Computed values

When Zn5Al3 (R-3m) is calculated with r2SCAN, the mean Bader basin volume (Zn) is 16.3 Å³ and the mean Bader basin volume (Al) is 13.2 Å³. When tetragonal Ba2MnPd3Sb4 (P-4m2, #115) is calculated with r²SCAN+rVV10, the mean Bader basin volume (Ba) is 26.0 Å³, the mean Bader basin volume (Mn) is 16.0 Å³, the mean Bader basin volume (Pd) is 22.4 Å³ and the mean Bader basin volume (Sb) is 27.5 Å³. We ran r²SCAN+rVV10 on monoclinic Cs2Au2UTe4 (C2/m, #12) and found that its mean Bader basin volume (Cs) is 39.1 Å³, its mean Bader basin volume (Au) is 29.0 Å³, its mean Bader basin volume (U) is 22.0 Å³ and its mean Bader basin volume (Te) is 42.9 Å³. When Zr3CoC (Cmcm) is calculated with r2SCAN, the mean Bader basin volume (Zr) is 15.4 Å³, the mean Bader basin volume (Co) is 22.9 Å³ and the mean Bader basin volume (C) is 14.8 Å³. When orthorhombic Ba3Mg3In8 (Immm, #71) is calculated with r2SCAN, the mean Bader basin volume (Ba) is 28.9 Å³, the mean Bader basin volume (Mg) is 14.7 Å³ and the mean Bader basin volume (In) is 34.9 Å³. We ran r2SCAN on monoclinic Na2Y2B2TeO10 (P2_1/c, #14) and found that its mean Bader basin volume (Na) is 8.8 Å³, its mean Bader basin volume (Y) is 12.3 Å³, its mean Bader basin volume (B) is 1.5 Å³, its mean Bader basin volume (Te) is 8.4 Å³ and its mean Bader basin volume (O) is 15.1 Å³. When triclinic Sr2PbSi3O9 (P-1, #2) is calculated with r2SCAN, the mean Bader basin volume (Sr) is 16.9 Å³, the mean Bader basin volume (Pb) is 24.9 Å³, the mean Bader basin volume (Si) is 2.8 Å³ and the mean Bader basin volume (O) is 16.7 Å³. When Sr3Ca4Mg (P4/mmm) is calculated with r2SCAN, the mean Bader basin volume (Sr) is 34.9 Å³, the mean Bader basin volume (Ca) is 48.8 Å³ and the mean Bader basin volume (Mg) is 60.5 Å³. We ran r2SCAN on Mg8SnBi2 (C2/m) and found that its mean Bader basin volume (Mg) is 12.8 Å³, its mean Bader basin volume (Sn) is 56.0 Å³ and its mean Bader basin volume (Bi) is 53.3 Å³. When trigonal VRuRh (P3m1, #156) is calculated with r2SCAN, the mean Bader basin volume (V) is 9.0 Å³, the mean Bader basin volume (Ru) is 15.7 Å³ and the mean Bader basin volume (Rh) is 15.7 Å³. When hexagonal Hf5ZnIn3 (P6_3/mcm, #193) is calculated with r2SCAN, the mean Bader basin volume (Hf) is 17.7 Å³, the mean Bader basin volume (Zn) is 19.4 Å³ and the mean Bader basin volume (In) is 26.7 Å³. When Sc2ZrP3 (Pnma) is calculated with r2SCAN, the mean Bader basin volume (Sc) is 10.5 Å³, the mean Bader basin volume (Zr) is 13.5 Å³ and the mean Bader basin volume (P) is 25.8 Å³. When tetragonal Ti2RhAu (P4/mmm, #123) is calculated with r2SCAN, the mean Bader basin volume (Ti) is 10.4 Å³, the mean Bader basin volume (Rh) is 20.2 Å³ and the mean Bader basin volume (Au) is 22.4 Å³. When Ca3PuS4 (P4/mmm) is calculated with r2SCAN, the mean Bader basin volume (Ca) is 13.3 Å³, the mean Bader basin volume (Pu) is 21.8 Å³ and the mean Bader basin volume (S) is 30.8 Å³. We ran r2SCAN on trigonal Y3ScC2Se2 (P3m1, #156) and found that its mean Bader basin volume (Y) is 14.4 Å³, its mean Bader basin volume (Sc) is 10.7 Å³, its mean Bader basin volume (C) is 21.0 Å³ and its mean Bader basin volume (Se) is 29.4 Å³. We ran r2SCAN on rhombohedral Sc4Ni2PtCu (R-3m, #166) and found that its mean Bader basin volume (Sc) is 10.8 Å³, its mean Bader basin volume (Ni) is 20.3 Å³, its mean Bader basin volume (Pt) is 27.2 Å³ and its mean Bader basin volume (Cu) is 20.8 Å³. When hexagonal Co3InSn5 (P6/mmm, #191) is calculated with r2SCAN, the mean Bader basin volume (Co) is 13.1 Å³, the mean Bader basin volume (In) is 26.6 Å³ and the mean Bader basin volume (Sn) is 23.8 Å³. We ran r²SCAN+rVV10 on triclinic C6H2O2N2Cl2 (P-1, #2) and found that its mean Bader basin volume (C) is 9.2 Å³, its mean Bader basin volume (H) is 6.2 Å³, its mean Bader basin volume (O) is 14.4 Å³, its mean Bader basin volume (N) is 11.5 Å³ and its mean Bader basin volume (Cl) is 28.4 Å³. We ran r²SCAN+rVV10 on monoclinic Tl2TiBr6 (P2_1/c, #14) and found that its mean Bader basin volume (Tl) is 30.4 Å³, its mean Bader basin volume (Ti) is 9.1 Å³ and its mean Bader basin volume (Br) is 33.2 Å³. When tetragonal Sr2IrGa7 (P-4m2, #115) is calculated with r2SCAN, the mean Bader basin volume (Sr) is 18.6 Å³, the mean Bader basin volume (Ir) is 26.0 Å³ and the mean Bader basin volume (Ga) is 19.7 Å³. When orthorhombic CaCu3Al2 (Cmmm, #65) is calculated with r2SCAN, the mean Bader basin volume (Ca) is 13.3 Å³, the mean Bader basin volume (Cu) is 18.6 Å³ and the mean Bader basin volume (Al) is 13.6 Å³. We ran r²SCAN+U on monoclinic KPuV2O8 (C2/m, #12) and found that its mean Bader basin volume (K) is 21.3 Å³, its mean Bader basin volume (Pu) is 14.8 Å³, its mean Bader basin volume (V) is 7.8 Å³ and its mean Bader basin volume (O) is 18.4 Å³. We ran r²SCAN+rVV10 on C24H40FeN2O4 (P-1) and found that its mean Bader basin volume (N) is 13.8 Å³, its mean Bader basin volume (H) is 6.4 Å³, its mean Bader basin volume (Fe) is 10.0 Å³, its mean Bader basin volume (C) is 9.1 Å³ and its mean Bader basin volume (O) is 17.0 Å³. We ran r2SCAN on tetragonal Nb3P (P4_2/n, #86) and found that its mean Bader basin volume (Nb) is 15.9 Å³ and its mean Bader basin volume (P) is 18.0 Å³.